Computed values

| crystal | space group | case | functional | remark | result |
|---|---|---|---|---|---|
| Sr3Mg2Cu2As4 | P-3m1 | - | PET-OMat-S (machine-learned potential) | - | K0 52 GPa |
| Ge4S2SeTe | #8 | external pressure of 1 GPa | GGA-PBEsol | - | cell parameter a 6.934 angstrom; length of lattice vector b 3.897 angstrom; lattice parameter c 12.87 angstrom; crystal density 5.464 g/cm^3; mean nearest-neighbor separation 2.580 angstrom; minimum first-shell coordination distance d_min of S 2.499 angstrom |
| GaAlTe2 | #8 | - | DFT-LDA | - | harmonic mean of the directional hole effective masses 0.529 m0 |
| CaLa2Se4 | Fd-3m | - | GGA-PBEsol | - | CBM effective mass 0.57 m0 |
| VZnAgS3O | #1 | - | r2SCAN meta-GGA | doubtful: this method may have relaxed the cell to another structure than the given one | εs 13 |
| Ta3Nb2W | Cmmm | - | HSEsol | - | V/N 17 Å3/atom |
| B2 cobalt aluminide | - | [110]–[001] shear strain: +2.4% | r2SCAN meta-GGA | - | mean density of states in a window of roughly ±0.2 eV centred on EF 0.398 states/eV per atom; avg. Fermi velocity vF 3.125 10⁵ m/s; elastic strain energy 3.234 meV/atom; shear stress component 3.886 GPa |
| Zn2Sr | #65 | - | HSE06 hybrid DFT | doubtful: the cell's symmetry or starting geometry may have kept it from a lower structure | mean density of states in a window of roughly ±0.4 eV centred on EF 0.611 states/eV per atom |
| Al4In2AsSb5 | #156 | - | r2SCAN meta-GGA | - | V/N 30 Å3/atom |
| Al4NAs3 | Amm2 | +2% biaxial strain in the (010) plane | GGA-PBEsol | without LO-TO splitting | highest optical phonon frequency at Γ 547 1/cm |
| MoZrTa2C4 | #47 | - | GGA-PBEsol | - | K0 318 GPa |
| La2Pd2O5 | P42/m | - | SCAN+rVV10 | - | enthalpy of formation -2.5 eV atom⁻¹ |
| Cd2BeTe3 | #156 | under biaxial strain of -2.4% in the (0001) plane | GGA-PBEsol | doubtful | mean electronic dielectric constant ε∞ 8.643; n∞ (orientational average) 2.940 |
| CuNiRhTa | #119 | - | GGA-PBEsol | - | ρ0λ averaged over transport directions 11.26 10⁻¹⁶ Ω m²; ρλ perpendicular to the c-axis 14.19 10⁻¹⁶ Ω m²; out-of-plane (c-axis) ρλ product 7.963 10⁻¹⁶ Ω m²; polycrystalline Poisson's ratio ν (Hill average) 0.333; polycrystalline longitudinal sound velocity 5.315 km/s; polycrystalline transverse sound velocity 2.658 km/s |
| W3V | Cmcm | - | MACE-MPA-0 (machine-learned potential) | - | enthalpy of formation -0.1 eV atom⁻¹ |
| Al2La6O | #225 | +1.5% [110] uniaxial strain, lateral dimensions fixed | HSE06 hybrid DFT | - | mean density of states in a window of roughly ±0.2 eV centred on EF 0.708 states/eV per atom; elastic strain energy 1.532 meV/atom; uniaxial normal stress (compression negative) 1.174 GPa |